First-principles data

## (101)-oriented alpha-cristobalite SiO2 with 4.9 Q3 Si-OH surface sites per nm², band of the bend of OH bonded to Hf and Si (mixed with the O-C stretch of CH3 bonded to O; one mode per cell) at the reacting site after the step O-Hf(OMe)3* + H2S → O-Hf(OMe)2(SH)* + MeOH (earlier: Hf(OMe)4 monomer binds at O-H and loses OMe as MeOH), in-plane cell area of 1.6 nm²
rev-vdW-DF2 results
remark: such values missed their lab check in r2SCAN+rVV10; the product may have lower forms
harmonic wavenumber: 1100 cm⁻¹